We ran r2SCAN ΔSCF on a Zn atom (neighbours O at 1.89, 1.90, 2.02 and 2.10 Å; nearest metal Ga at 2.73 Å; 2.56 Å from the defect) at interstitial H (charge +1; as a hydroxyl; nearest metals Ga at 2.4 Å, Zn at 2.4 Å, Zn at 2.6 Å, Zn at 2.9 Å and Zn at 3.2 Å) in amorphous InGaZnO4 cooled from the melt at 270 K/ps (remark: not checked against measurements; a learned potential made the glass; without the cell's charged background, about 0.2 eV higher per unit of positive charge) and found that its zinc 2p core-level binding energy minus its mean value in the film without defects is 0.24 eV.